formula, method, remark, migration energy of the substitutional titanium–rhodium vacancy complex along [1-10] [eV], migration energy of the substitutional titanium–rhodium vacancy complex along [11-2] [eV]
intergranular titanium diffusion along the Σ3(111)[1-10] symmetrical tilt boundary in fcc rhodium, GGA-PBEsol, the same calculation in r2SCAN missed its lab check, 1.92, 1.92